Computed values

When Ca2Ag4Zn3Al (P-4m2) is calculated with r²SCAN, the mean Bader effective charge QB of Ca is 1.43 e, the mean Bader effective charge QB of Ag is -0.88 e, the mean Bader effective charge QB of Zn is -0.10 e and the mean Bader effective charge QB of Al is 0.98 e.
We ran r²SCAN+rVV10 on tetragonal BiBa5P2 (I4/mcm) and found that its mean Bader effective charge QB of Ba is 1.17 e, its mean Bader effective charge QB of Bi is -1.91 e and its mean Bader effective charge QB of P is -1.88 e.
We ran r²SCAN on Li3FeN2 (Ibam) and found that its mean Bader effective charge QB of Li is 0.86 e, its mean Bader effective charge QB of Fe is 1.14 e and its mean Bader effective charge QB of N is -1.86 e.
We ran r²SCAN on Ba2PtAu3Ge4 (P-4m2) and found that its mean Bader effective charge QB of Ba is 1.32 e, its mean Bader effective charge QB of Pt is -0.85 e, its mean Bader effective charge QB of Au is -0.81 e and its mean Bader effective charge QB of Ge is 0.16 e.
When orthorhombic NpKCs2O5 (Immm) is calculated with r²SCAN, the mean Bader effective charge QB of Cs is 0.85 e, the mean Bader effective charge QB of K is 0.89 e, the mean Bader effective charge QB of Np is 2.89 e and the mean Bader effective charge QB of O is -1.09 e.
When monoclinic AcRbGeO4 (P2_1/m) is calculated with r²SCAN, the mean Bader effective charge QB of Rb is 0.88 e, the mean Bader effective charge QB of Ac is 2.30 e, the mean Bader effective charge QB of Ge is 2.33 e and the mean Bader effective charge QB of O is -1.38 e.
When hexagonal AgCuSr2Sb2 (P-6m2) is calculated with r²SCAN+rVV10, the mean Bader effective charge QB of Sr is 1.43 e, the mean Bader effective charge QB of Cu is -0.22 e, the mean Bader effective charge QB of Ag is -0.43 e and the mean Bader effective charge QB of Sb is -1.10 e.
We ran r²SCAN+rVV10 on monoclinic HoN3O9 (P2_1/c) and found that its mean Bader effective charge QB of Ho is 2.30 e, its mean Bader effective charge QB of N is 0.90 e and its mean Bader effective charge QB of O is -0.56 e.
When rhombohedral AlGa6Mg12 (R-3) is calculated with r²SCAN, the mean Bader effective charge QB of Mg is 1.35 e, the mean Bader effective charge QB of Ga is -2.02 e and the mean Bader effective charge QB of Al is -4.01 e.
When ScMg4 (I4/mmm) is calculated with r²SCAN, the mean Bader effective charge QB of Sc is 0.75 e and the mean Bader effective charge QB of Mg is -0.19 e.
We ran r²SCAN+rVV10 on triclinic C20H8NiS12 (P-1) and found that its mean Bader effective charge QB of Ni is 0.58 e, its mean Bader effective charge QB of C is -0.17 e, its mean Bader effective charge QB of H is 0.06 e and its mean Bader effective charge QB of S is 0.20 e.
We ran r²SCAN on orthorhombic Pd4BaP2 (Cmmm) and found that its mean Bader effective charge QB of Ba is 1.38 e, its mean Bader effective charge QB of Pd is -0.15 e and its mean Bader effective charge QB of P is -0.38 e.